First-principles data

[optB88-vdW on rev-vdW-DF2 geometries] pristine Ni(111), ordered monolayer of the thiol C18H38S (R-SH → RS* + ½ H2, R = octadecyl), surface density 3.85 molecules per nm², 1 in each cell (remark: not checked against measurements; uncertain by about 0.2 μB): spin moment change Δm_s of the FM slab on coating = -0.4 μB per molecule
[BEEF-vdW on rev-vdW-DF2 geometries] bare Co(0001), ordered monolayer of the thiol C11H22S (R-SH → RS* + ½ H2, R = undec-10-enyl), 3.81 molecules per nm², 1 per cell (remark: not checked against measurements; uncertain by about 0.2 μB): spin moment change Δm_s of the FM slab on coating = -0.5 μB per molecule